* SnO2(110) (rutile, clean surface), surface O atom (bonded to 2 Sn, and to Mo of the adsorbate; 0.2 Å above the adsorbate-free surface's top heavy atom) beside reacted MoF6 (split into F5Mo (on O and Sn) and F (on Sn)), θ = 0.78 nm⁻²: r2SCAN+rVV10 (remark: other products may be lower) bonded O–Sn distance 2.33 Å, surface–adsorbate O–Mo bond length 1.82 Å